DFT results

| compound | space group | system | theory | remark | result |
|---|---|---|---|---|---|
| hexagonal La2O3 | P-3m1 | Al on La's site, charge -1, spin 1/2, about Cs symmetry, nucleus: La with 7 O at 2.35 to 2.70 Å, 8.62 Å from the atom with the most spin | hybrid DFT (HSE06) | hardly checked against measurements for such a metal; the cell is far too small for this state; the orbital term is left out, and may be large; the isotropic part lacks core polarization | ¹³⁹La isotropic hyperfine coupling constant 13.6 MHz; anisotropic ¹³⁹La hyperfine coupling constant b (A∥ = a + 2b) -0.26 MHz |
| reaction Ni(tmeda)Cl2* + Al* → Ni(tmeda)Cl* + AlCl* on Ni(111) | - | tmeda: tetramethylethylenediamine | harmonic transition-state theory on optB88-vdW//rev-vdW-DF2 | the same calculation in rev-vdW-DF2 missed its lab check on barriers; no saddle was found on the path; further bonds break past the saddle | log10 k_fwd (s⁻¹ per site, unit coverages) at 200 °C 12.5; log10 k_fwd (s⁻¹ per site, unit coverages) at 300 °C 12.7; log10 k_fwd (s⁻¹ per site, unit coverages) at 400 °C 12.9; log10 of the reverse rate coefficient in s⁻¹ per surface site at 300 °C, for unit coverages of the reacting species -2.1 |